1. triclinic ordered GeSe0.25S0.75 in P-1, Ag_i center, alloy with an ordered atomic arrangement: HSE06 hybrid DFT r_min(Ag–Ge), charge state q = +1 2.48 Å, r_min(Ag–Ge), charge state q = -1 2.48 Å